* In2AlSbAs2 (space group I-4m2): DFT (r2SCAN) formation energy per atom -0.37 eV per atom
* HfTaC2 (space group P-6m2, no. 187): optB88-vdW formation energy per atom -0.73 eV per atom
* TiGeSi (space group Fdd2): DFT (PBEsol) formation energy per atom -0.58 eV per atom
* Pb2NH (space group R-3m): PET-OMAD-S (machine-learned potential) formation energy per atom 0.49 eV per atom
* ordered Ta0.5Nb0.5Al3 (space group Cmmm, no. 65): PET-OMAD-S (machine-learned potential) formation energy per atom -0.37 eV per atom
* ilmenite-type ZnTiO3 (space group R-3, no. 148): DFT (PBEsol) formation energy per atom -2.49 eV per atom [experiment: formation enthalpy = -309.1 kcal/mol (298 K)]
* Zr3InN4 (space group Pm-3m): DFT (PBEsol) formation energy per atom -1.32 eV per atom
* YBi2O4I (space group P4/mmm, no. 123): DFT (PBE) formation energy per atom -1.97 eV per atom
* rock-salt InN: PET-OMat-S (machine-learned potential) formation energy per atom 0.25 eV per atom [experiment: InN (P63mc): formation enthalpy = -4.8 kcal/mol (298 K)]
* ordered Mg0.25Zn0.75O (space group P-43m, no. 215): DFT (PBE) formation energy per atom -1.74 eV per atom
* HfWC (space group P3m1, no. 156): PET-OMat-S (machine-learned potential) formation energy per atom -0.45 eV per atom
* InGa2P3 (space group I-4m2, no. 119): PET-OMAD-S (machine-learned potential) formation energy per atom -0.32 eV per atom
* TaSiC2 (space group P3m1): DFT (LDA) formation energy per atom 0.11 eV per atom
* Ta2NbCN2 (space group Amm2, no. 38): DFT (PBEsol) formation energy per atom -1.01 eV per atom
* TiWCo6 (space group P-6m2, no. 187): SevenNet-l3i5 (machine-learned potential) formation energy per atom -0.23 eV per atom
* LaRuSi (space group P4/nmm): DFT (PBEsol) formation energy per atom -0.80 eV per atom
* B2NP (space group Amm2, no. 38): PBE+D3(BJ) formation energy per atom -0.35 eV per atom
* LaAl2Ge2 (space group P-3m1, no. 164): rSCAN (remark: doubtful: it includes the strain energy of another functional's geometry) formation energy per atom -0.56 eV per atom
* ordered Ta0.5Nb0.5B (space group P4/mmm, no. 123): DFT (r2SCAN) formation energy per atom -0.70 eV per atom
* MgIn2GeN4 (space group I-4, no. 82): PET-OMAD-S (machine-learned potential) formation energy per atom -0.34 eV per atom
* TaWGe4 (space group P4/mmm, no. 123): PET-MAD-S 1.6 (machine-learned potential) formation energy per atom 0.01 eV per atom
* TaVN2 (space group P-6m2, no. 187): MACE-MPA-0 (machine-learned potential) formation energy per atom -0.95 eV per atom
* TaGeSi (space group I4mm, no. 107): DFT (r2SCAN) formation energy per atom -0.24 eV per atom
* ScYAlN3 (space group P3m1): DFT (PBEsol) formation energy per atom -1.63 eV per atom